Simulation summary

When a surface Mo atom (bonded to O and 10 Mo, and to P of the adsorbate; 1.1 Å below the adsorbate-free surface's top heavy atom) beside intact adsorbed PH3 on Mo(110), with half a layer of O in threefold hollows (2×1) (coverage 0.89 per nm²) is calculated with r²SCAN ΔSCF on r²SCAN+rVV10 geometries (remark: its lab check passed, but had no case like this), the Mo 3d5/2 core-electron binding energy (CEBE) from EF on a scale anchored to one measured line is 227.91 eV, the XPS chemical shift of Mo 3d5/2 from the substrate component is 0.02 eV, the Mo 3d5/2 core-level shift excluding final-state screening, relative to the same line of the substrate is 0.14 eV and the final-state contribution to the Mo 3d5/2 core-level shift relative to the substrate peak is -0.12 eV.